Simulation summary

Q: What does HSE06 give for the (110) surface of AlNbC (space group #129) (thickness t = 11.1 Å)?
A: The electron work function is 3.7 eV.